Simulation summary

1. cubic ScPb2TaO6 [Fm-3m]: r2SCAN direction-averaged hole mass m_h (harmonic mean) 0.502 m_e
2. LiS [I4/mmm]: r2SCAN direction-averaged hole mass m_h (harmonic mean) 0.805 m_e
3. orthorhombic beryllium silicon nitride, under biaxial strain of -1% in the (010) plane: LDA direction-averaged hole mass m_h (harmonic mean) 0.774 m_e
4. AuGaOS [P2_1/c]: r2SCAN direction-averaged hole mass m_h (harmonic mean) 2.384 m_e, optical transition energy (median) 5.939 eV
5. C20H16Br2 [P-1], at 3 gigapascals: HSE06+D3 (remark: doubtful) direction-averaged hole mass m_h (harmonic mean) 2.980 m_e
6. Sn3PtS6Se2 [P3m1]: r2SCAN+D3(BJ) direction-averaged hole mass m_h (harmonic mean) 1.625 m_e
7. C20H10N2 [P-1], at 4.5 gigapascals: PBEsol+D3 direction-averaged hole mass m_h (harmonic mean) 2.115 m_e
8. Sr3WS6 [C2/m]: PBEsol (remark: doubtful: the gap is so narrow that the bands may be inverted) direction-averaged hole mass m_h (harmonic mean) 0.412 m_e
9. tetradecafluoropentacene [P2_1/c], under biaxial strain of -3% in the (010) plane: LDA (remark: doubtful) direction-averaged hole mass m_h (harmonic mean) 4.337 m_e
10. SbSe2 [C2]: LDA direction-averaged hole mass m_h (harmonic mean) 0.227 m_e
11. Mg5ZnS2Te4 [Cm]: r2SCAN direction-averaged hole mass m_h (harmonic mean) 0.467 m_e
12. La2STeH2 [P-3m1], [1-100] axis strained uniaxially by +2%: r2SCAN direction-averaged hole mass m_h (harmonic mean) 0.754 m_e, E_strained − E_unstrained 2.997 meV per atom, uniaxial tensile stress (negative in compression) 2.343 GPa
13. C2I4 [P2_1/c], at 2 gigapascals: r2SCAN+D3(BJ) direction-averaged hole mass m_h (harmonic mean) 1.645 m_e
14. KNaCu2S2 [Pnnm]: r2SCAN direction-averaged hole mass m_h (harmonic mean) 0.292 m_e, energy per atom referenced to the Imm2 atomic arrangement -1.360 meV per atom
15. C12H10Cl2HgN2O4 [P-1], at 0.5 gigapascals: rVV10 (remark: doubtful) direction-averaged hole mass m_h (harmonic mean) 2.051 m_e
16. PbCd4Se5 [Imm2]: mBJ direction-averaged hole mass m_h (harmonic mean) 2.131 m_e